DFT results

formula	space group	system	functional	remark	formation energy E<sub>f</sub> [eV]
Nb<sub>5</sub>WC<sub>3</sub>	No. 156	C<sub>i</sub><sup>0</sup> defect, 36-atom cell, chemical potentials of the pure elements	PBEsol	-	-1.18
Ga<sub>2</sub>PSb	No. 1	H<sub>i</sub><sup>0</sup> defect, 32-atom cell, chemical potentials of the pure elements	r²SCAN	-	1.76
SrAg6Sn2	P4/mmm	neutral Sn vacancy, 36-atom cell, from the pure elements	HSE06	doubtful: it includes the strain energy of another functional's geometry	1.20
ScIn<sub>2</sub>N<sub>3</sub>	No. 71	V<sub>In</sub><sup>0</sup> defect, 30-atom cell, chemical potentials of the pure elements	PET-OMat-S+D3(BJ) (machine-learned potential)	-	4.27
BaAl2Sn2	P4/nmm	neutral Ba vacancy, 30-atom cell, from the pure elements	N12	doubtful: it includes the strain energy of another functional's geometry	2.98
MnCoP<sub>6</sub>	No. 12	V<sub>P</sub><sup>0</sup> defect (site 2 of 4), 32-atom cell, chemical potentials of the pure elements	r2SCAN+rVV10	-	2.74
CdHgSe<sub>2</sub>	No. 156	V<sub>Hg</sub><sup>0</sup> defect (site 2 of 3), 36-atom cell, chemical potentials of the pure elements	r²SCAN	-	2.52
Sc<sub>5</sub>SiS<sub>5</sub>	No. 12	V<sub>Sc</sub><sup>0</sup> defect (site 3 of 3), 44-atom cell, chemical potentials of the pure elements	PBEsol	-	4.59
ZrRuI6	P31m	neutral Zr-on-I antisite (site 2 of 2), 24-atom cell, from the pure elements	PET-OMat-S (machine-learned potential)	doubtful: it includes the strain energy of another functional's geometry	2.57
NiCu<sub>3</sub>	No. 123	V<sub>Ni</sub><sup>0</sup> defect, supercell size: 32 atoms, chemical potential limit: Ni-rich	r2SCAN+rVV10	-	1.28
Si2Te	-	neutral Si vacancy (next to 4 Si) in a sheet, 24-atom cell, Si-rich	WC	doubtful: it includes the strain energy of another functional's geometry	1.86
Ta<sub>3</sub>Nb<sub>2</sub>TiC<sub>6</sub>	No. 1	C<sub>i</sub><sup>0</sup> defect, 24-atom cell, chemical potentials of the pure elements	r²SCAN	-	5.26